* ordered Mg0.75Hg0.25Te (No. 215): r2SCAN change of the gap with temperature near 300 K at a fixed lattice, with r2SCAN's phonons -0.512 meV/K
* Mg2SeS (P-4m2): r2SCAN change of the gap with temperature near 300 K at a fixed lattice, with r2SCAN's phonons -0.893 meV/K